First-principles data

Formula	Space group	System	Method	Remark	Result	measured
CrIrSe	Cmcm	-	HSE06+D3(BJ)	-	electronic density of states near the Fermi level (within about 0.2 eV) 0.242 states/eV per atom	-
LaPdAuZn	R3m	-	MS2	-	electronic density of states near the Fermi level (within about 0.2 eV) 0.513 states/eV per atom; average Fermi velocity 5.726 10⁵ m/s	-
HfW$_{3}$B$_{4}$	Pmm2	-	HISS	-	electronic density of states near the Fermi level (within about 0.2 eV) 0.251 states/eV per atom	-
Cu	Fm-3m	+2% uniaxial strain along [001], other dimensions held	AM05	-	electronic density of states near the Fermi level (within about 0.2 eV) 0.299 states/eV per atom; average Fermi velocity 10.93 10⁵ m/s; isotropically averaged Drude plasma energy 9.052 eV; intraband plasma frequency ω$_{p}$ (E ∥ ab) 9.050 eV; intraband plasma frequency ω$_{p}$ (E ∥ c) 9.055 eV; directionally averaged resistivity–mean free path product 6.606 10⁻¹⁶ Ω m²	unstrained Cu (Fm-3m): plasma energy = 9.3 eV (bulk), plasma energy = 8.7 eV (Drude fit with constant interband permittivity), plasma energy = 9.3 eV (optical constants)
LaIrAl3	I4mm	on the lattice of LaIrGa3	DFT (LDA)	-	electronic density of states near the Fermi level (within about 0.2 eV) 0.623 states/eV per atom	-
InGa4AsBi4	R3m	on the lattice of InGa4AsSb4	OFR2	-	electronic density of states near the Fermi level (within about 0.2 eV) 0.099 states/eV per atom	-
YRuAl	P$\bar{6}$m2	-	DFT (LDA)	-	electronic density of states near the Fermi level (within about 0.2 eV) 0.639 states/eV per atom; average Fermi velocity 4.773 10⁵ m/s	-
YAgAs	P$\bar{6}$m2	-	SCAN	-	electronic density of states near the Fermi level (within about 0.2 eV) 0.502 states/eV per atom; average Fermi velocity 4.839 10⁵ m/s	-
Zr$_{2}$Co	I4/mmm	-	DFT (r2SCAN)	-	electronic density of states near the Fermi level (within about 0.2 eV) 0.724 states/eV per atom; average Fermi velocity 3.608 10⁵ m/s; DOS spin polarization near E$_{F}$ -16.22 %; maximum local spin moment 1.574 μ_B	-
RhGe$_{2}$	I4/mcm	-	HISS	-	electronic density of states near the Fermi level (within about 0.2 eV) 0.313 states/eV per atom	-
N4RuTiW2	Pmm2	constrained to the TiNbW2N4 lattice	hybrid DFT (HSE06)	-	electronic density of states near the Fermi level (within about 0.2 eV) 0.371 states/eV per atom	-
LaCuTe	P$\bar{6}$m2	-	HSE12	-	electronic density of states near the Fermi level (within about 0.2 eV) 0.096 states/eV per atom	-
ScPdSn	P6$_{3}$mc	-	WC	doubtful	electronic density of states near the Fermi level (within about 0.2 eV) 0.814 states/eV per atom	-
In$_{3}$AsSb$_{2}$	P$\bar{3}$m1	-	DFT-PBEsol	-	electronic density of states near the Fermi level (within about 0.2 eV) 0.517 states/eV per atom; G$_{Hill}$ 21.20 GPa; VRH Young's modulus 56.93 GPa; C$_{11}$ 87.37 GPa; C$_{12}$ 42.47 GPa; C$_{13}$ 50.27 GPa	-
HfPdAgAl	F-43m	-	HISS	-	electronic density of states near the Fermi level (within about 0.2 eV) 0.278 states/eV per atom; average Fermi velocity 6.852 10⁵ m/s	-
LaScSe$_{2}$	R$\bar{3}$m	-	AM05	-	electronic density of states near the Fermi level (within about 0.2 eV) 0.561 states/eV per atom; average Fermi velocity 5.680 10⁵ m/s	-
NiVP$_{2}$	P6$_{3}$/mmc	-	DFT (r2SCAN)	-	electronic density of states near the Fermi level (within about 0.2 eV) 0.488 states/eV per atom	-
LaRhGa3	I4mm	-	hybrid DFT (HSE06)	-	electronic density of states near the Fermi level (within about 0.2 eV) 0.500 states/eV per atom	-
L10 TaIr	-	-	HISS	-	electronic density of states near the Fermi level (within about 0.2 eV) 0.602 states/eV per atom; average Fermi velocity 7.470 10⁵ m/s	-
ordered K$_{0.5}$Cs$_{0.5}$AlSi	P4mm	-	PBEsol+D3	-	electronic density of states near the Fermi level (within about 0.2 eV) 0.120 states/eV per atom	-
ScRh2NiB	P4/mmm	-	MS2	-	electronic density of states near the Fermi level (within about 0.2 eV) 0.067 states/eV per atom	-
Ti$_{5}$WAu$_{2}$	P$\bar{4}$m2	-	DFT-PBEsol	-	electronic density of states near the Fermi level (within about 0.2 eV) 0.751 states/eV per atom; G$_{Hill}$ 88.39 GPa; VRH Young's modulus 227.1 GPa; C$_{11}$ 324.4 GPa; C$_{12}$ 98.24 GPa; C$_{13}$ 98.26 GPa	-
Ta$_{2}$NbAsN$_{2}$	Amm2	-	DFT (LDA)	-	electronic density of states near the Fermi level (within about 0.2 eV) 0.097 states/eV per atom	-
V$_{4}$Cr$_{2}$N$_{3}$	C2	-	DFT-PBEsol	-	electronic density of states near the Fermi level (within about 0.2 eV) 0.842 states/eV per atom; G$_{Hill}$ 154.3 GPa; VRH Young's modulus 394.9 GPa; Poisson's ratio (Voigt–Reuss–Hill average) 0.280; polycrystalline longitudinal sound velocity 8.790 km s⁻¹; shear sound speed (polycrystalline) 4.858 km s⁻¹	-